First-principles data

double perovskite BaSmCo2O6 by r2SCAN meta-GGA → volume 11.3 Å^3/atom